Simulation summary

With HSE06 on r2SCAN geometries, we obtain for an O atom (bonded to 2 In and 2 Zn; 2.59 Å from the defect) at an O vacancy holding one H (charge -1; as H on metal; the missing O was bonded to 1 Ga and 3 Zn; nearest metals Ga at 1.8 Å, Zn at 2.0 Å, Zn at 2.0 Å, Zn at 2.6 Å and In at 3.3 Å) in amorphous 1:3:6 indium-gallium-zinc oxide (remark: such values missed their lab check; a learned potential made the glass; it may ionize in a larger cell; metals trap two of the electrons, and in HSE06 such forms are almost never as stable as charge +1; the sign means little, as η is near 1) a ¹⁷O quadrupole coupling C_Q (eQV_zz/h) of 2.15 MHz.
Calculations on an O atom (bonded to 4 Ga; 2.76 Å from the defect) at interstitial H (charge +1; as a hydroxyl; nearest metals Ga at 2.3 Å, Ga at 2.4 Å, Ga at 2.5 Å, Ga at 2.6 Å and Ga at 3.4 Å) in non-crystalline Ga-Zn oxide of metal composition Ga:Zn = 5:1 with r2SCAN (remark: such values missed their lab check; a learned potential made the glass; includes a lasting rearrangement of the glass) yield a ¹⁷O quadrupole coupling C_Q (eQV_zz/h) of 2.02 MHz and a quadrupolar asymmetry parameter η_Q of 0.79.